Computed values

Within r²SCAN+D3(BJ)-ATM, Ti2S3Se [C2/m] is found to have a calculated band gap Eg of 0.00 eV.

AsSb3Se4Te2 [Pm] was studied in rev-vdW-DF2, where its atomic volume equals 28.8 Å3/atom.

OsSi4P4 [P1] (uniaxial strain ∥ [010]: +3%, transverse dimensions constant) was studied in r²SCAN, where its strain energy per atom equals 12.16 meV per atom and its uniaxial stress σ (positive in tension) equals 7.474 GPa.

YCa2SbO6 [R3] was studied in r²SCAN+D3(BJ) (remark: without LO-TO splitting), where its maximum zone-center phonon frequency (no LO-TO splitting) equals 734 cm-1.

Al2PAs [P3m1] (pressurized to 1 GPa) was studied in GGA-PBEsol (remark: without LO-TO splitting), where its maximum zone-center phonon frequency (no LO-TO splitting) equals 420 cm-1.

Within HSE06, SnFBr [C2/m] (pressurized to 2 GPa) is found to have a calculated lowest direct bandgap of 2.902 eV.

MgNbZn2 [Fm-3m] was studied in HSE12, where its atomic volume equals 16.3 Å3/atom.

Within r²SCAN+D3(BJ)-ATM, KGaO2 (potassium gallium oxide) [P63/mmc] (at the lattice parameters of KScO2) (remark: without LO-TO splitting) is found to have a maximum zone-center phonon frequency (no LO-TO splitting) of 533 cm-1.